Calculated properties

Calculations on a single Mo adatom at a B step (with a triangular microfacet) of Ir(111) with transition-state theory on RPBE with r2SCAN+rVV10's prefactor (remark: the same calculation in r2SCAN+rVV10 missed its lab check on barriers) yield a rate per path of hopping on the terrace (25 °C) of 1400 s⁻¹, a rate per path of hopping on the terrace (100 °C) of 110000 s⁻¹, a rate per path of hopping on the terrace (250 °C) of 1.6e+07 s⁻¹ and a rate per path of hopping on the terrace (400 °C) of 2.5e+08 s⁻¹.
With transition-state theory on RPBE with PBEsol's prefactor, we obtain for a single Rh adatom at an A-type step on Rh(111) with 50% Sb in the edge row, at every other site (remark: the same calculation in r2SCAN+rVV10 missed its lab check on barriers; the adatom is metastable, as it's lower once it enters or rearranges the surface; the added element's arrangement is assumed) a rate per path of hopping on the terrace (25 °C) of 8.6e+09 s⁻¹, a rate per path of hopping on the terrace (100 °C) of 2.5e+10 s⁻¹ and a rate per path of hopping on the terrace (250 °C) of 8.6e+10 s⁻¹.
With transition-state theory on RPBE with r2SCAN+rVV10's prefactor, we obtain for a single Cu adatom at an A-type step on Cu(111) with 50% Al in the edge row, at every other site (remark: the same calculation in r2SCAN+rVV10 missed its lab check on barriers; the added element's arrangement is assumed; only a scale, as the barrier is under 3 kT) a rate per path of hopping on the terrace (25 °C) of 2.7e+11 s⁻¹, a rate per path of hopping on the terrace (100 °C) of 4.1e+11 s⁻¹, a rate per path of hopping on the terrace (250 °C) of 6.4e+11 s⁻¹ and a rate per path of hopping on the terrace (400 °C) of 8.2e+11 s⁻¹.